| Formula | Symmetry | Case | Theory | Remark | Result |
|---|---|---|---|---|---|
| FeCo2Ni | P3m1 | - | r²SCAN | - | density of states within about 0.4 eV of the Fermi level 0.781 states/eV per atom; spin polarisation near the Fermi level -66.38 %; largest spin moment on one atom 2.816 μB |
| Zr11TiPdIn3 | P4mm | - | mBEEF | - | density of states within about 0.4 eV of the Fermi level 1.030 states/eV per atom |
| Ru3Co3Cu2 | Pmm2 | - | HSE06 | - | density of states within about 0.4 eV of the Fermi level 0.430 states/eV per atom; spin polarisation near the Fermi level -5.69 %; largest spin moment on one atom 2.238 μB |
| La2Ir4GaSi3 | #21 | Ca_La, 1 in 6 | rev-vdW-DF2 | - | density of states within about 0.4 eV of the Fermi level 0.510 states/eV per atom |
| NbNiTe5 | P21/m | Zn substituting for Ni, 1 in 4 | r²SCAN | - | density of states within about 0.4 eV of the Fermi level 0.330 states/eV per atom |
| TaNb4VN6 | #146 | neutral Va_Nb (site 2 of 2), 48-atom cell | r²SCAN+SOC | - | density of states within about 0.4 eV of the Fermi level 0.275 states/eV per atom |
| L12 Ag3In | - | Bi_Ag, 1 in 24 | LDA | doubtful | density of states within about 0.4 eV of the Fermi level 0.308 states/eV per atom |
| Mo3Al8 | #12 | Ag_Al (site 4 of 4), 1 in 24 | r²SCAN | - | density of states within about 0.4 eV of the Fermi level 0.287 states/eV per atom |
| ScHfZr6 | #187 | Mo_Zr (site 1 of 2), 1 in 18 | rev-vdW-DF2 | - | density of states within about 0.4 eV of the Fermi level 1.082 states/eV per atom |
| Ta4RhCo | #124 | Fe_Co, 1 in 4 | r²SCAN | - | density of states within about 0.4 eV of the Fermi level 0.828 states/eV per atom |
| WFe4Al | F-43m | Sn substituting for Al, 1 in 4 | rSCAN | - | density of states within about 0.4 eV of the Fermi level 0.620 states/eV per atom; spin polarisation near the Fermi level 18.11 %; net spin moment of the cell 34.25 μB; largest spin moment on one atom 2.445 μB |
| La3LuCr4C2Si4 | #38 | - | r²SCAN+rVV10 | - | density of states within about 0.4 eV of the Fermi level 0.726 states/eV per atom; energy of mixing from La2Cr2CSi2 and Lu2Cr2CSi2 in the I4/mmm structure 15.42 meV/atom |
| BaMn2PAs | #107 | Ge_As, 1 in 5 | BEEF-vdW | doubtful: the cells may be in different spin or electronic states, so their differences needn't come from the stated change | density of states within about 0.4 eV of the Fermi level 0.718 states/eV per atom |
| V5S8 | C2/m | Mn substituting for V (site 3 of 3), 1 in 10 | HSE06 | doubtful: the cells may be in different spin or electronic states, so their differences needn't come from the stated change | density of states within about 0.4 eV of the Fermi level 0.045 states/eV per atom |
| ordered Mg0.5Zn0.5Pd | #139 | neutral v_Mg, 32-atom cell | r²SCAN+SOC | - | density of states within about 0.4 eV of the Fermi level 0.240 states/eV per atom |
| LaPdCd | #157 | - | HSE06 | - | density of states within about 0.4 eV of the Fermi level 0.593 states/eV per atom |